Computed values

Calculations on the (130) surface of Zr3BiN (Cmcm) with r²SCAN yield a vacuum work function of 3.71 eV. Calculations on the (221) surface of LuRh3B (Pm-3m) with PBEsol yield a vacuum work function of 4.37 eV. Calculations on Tl24Mg3BeCl32 (Pm-3m) with HSEsol yield a computed E_g^SOC of 3.04 eV, a crystallographic density D_x of 5.20 g/cm³ and an energy above the convex hull of competing phases of 42 meV atom⁻¹. With r2SCAN+rVV10, we obtain for a neutral V(Se) center in monoclinic SbAsSe3 (P2_1/c, monoclinic) a vacancy-induced Δμ_tot of 0.00 μ_B. Calculations on the (331) surface of Fe3Pd (Fm-3m) with r²SCAN yield an E_surf of 2.13 J/m2. With r²SCAN, we obtain for orthorhombic Sr3InP3(100) (Pnma, orthorhombic) an E_surf of 0.49 J/m2. With r2SCAN+D4, we obtain for rhombohedral Bi3Sb(10-14) (R3m, rhombohedral) an E_surf of 0.39 J/m2. Calculations on a H(i) center in hexagonal Zr2GeN (P6_3/mmc, hexagonal) with r²SCAN yield a binding energy for single-H insertion of -0.39 eV, a relaxation volume of one H interstitial of 1.6 Å³ and a difference in total cell magnetic moment (with minus without one interstitial H atom) of 0.00 μ_B. Calculations on CaSnF6 (R-3) with r2SCAN+rVV10 yield a net magnetization of 0.00 μB per atom. Calculations on monoclinic NbMo2O8 (C2/m, monoclinic) with r2SCAN+rVV10 yield a ΔE_f of -2.29 eV per atom. Calculations on orthorhombic ScPtCu2 (Pmmn, orthorhombic) with r²SCAN yield a net magnetization of 0.00 μB per atom. With HSE06, we obtain for monoclinic Cs2GeTe3 (C2/m, monoclinic) a computed E_g^dir of 1.53 eV. With r²SCAN, we obtain for HoMgGe (P-62m) a crystallographic density D_x of 6.70 g/cm³, an energy above the convex hull of competing phases of 84 meV atom⁻¹ and a Fermi-level density of states of 0.37 per eV per atom. As measured, Al2S3 (P61) has a formation enthalpy of -724 kJ/mol (single crystal, 298 K). Calculations on trigonal aluminium sulphide (P-3m1, trigonal) with r2SCAN+rVV10 yield a ΔE_f of -1.18 eV per atom. With HSE06, we obtain for triclinic La12Ga20O47Te (P1, triclinic) a computed E_g^dir of 3.16 eV, a computed E_g^SOC of 3.10 eV, a crystallographic density D_x of 6.25 g/cm³ and an energy above the convex hull of competing phases of 51 meV atom⁻¹. Calculations on Lu3Co11B4 (P6/mmm) with r²SCAN yield a ΔE_f of -0.31 eV per atom. With r²SCAN, we obtain for CuGeAsTe (Pmn21) a K_0 of 63 GPa. With r²SCAN, we obtain for Tc3Fe9Co (P1) a crystallographic density D_x of 8.82 g/cm³, an energy above the convex hull of competing phases of 61 meV atom⁻¹, an atomization energy per atom of 5.02 eV per atom and a Fermi-level density of states of 0.63 per eV per atom. Calculations on trigonal Al35MoN36 (P3m1, trigonal) with HSEsol yield a volume per atom of 10.3 A^3/atom. With r2SCAN+U, we obtain for triclinic Sr16FeSc7W8O48 (P-1, triclinic) a crystallographic density D_x of 6.43 g/cm³, an energy above the convex hull of competing phases of 2 meV atom⁻¹ and a Fermi-level density of states of 0.07 per eV per atom. Calculations on triclinic CuNi3O6(01-1) (P-1, triclinic) with r²SCAN yield a vacuum work function of 6.50 eV. Calculations on orthorhombic CsNbB2O6 (Pmn2_1, orthorhombic) with DD-r2SCANH with spin-orbit coupling yield a computed VBM–CBM gap of 6.51 eV. Calculations on an Ir(Hg) center in monoclinic Cu2HgIn2S5 (Cm, monoclinic) with the study of a defect (r2SCAN, against HSE06's band edges) yield a defect formation energy at mid-gap under the most favorable growth conditions of 2.21 eV. Calculations on orthorhombic Sc6Ni2Pd (Immm, orthorhombic) with r²SCAN yield a volume per atom of 19.2 A^3/atom.